Compound; Space group; Theory; Bulk modulus [GPa]
La2Ru2Zn2C; C2/m; r2SCAN; 85
Ir2CuSn4; R-3m, rhombohedral; r2SCAN; 116
GaNbO4; I41md; r2SCAN; 222
TiNbCrMn; F-43m, cubic; r2SCAN; 156
Zr2PdCu; Amm2; r2SCAN; 136
Y5SnTe5; C2/m, monoclinic; r2SCAN+rVV10; 52
MgIr5Al4; P4/mmm; r2SCAN; 225
Hf2Se3S3; Pm, monoclinic; r2SCAN+rVV10; 39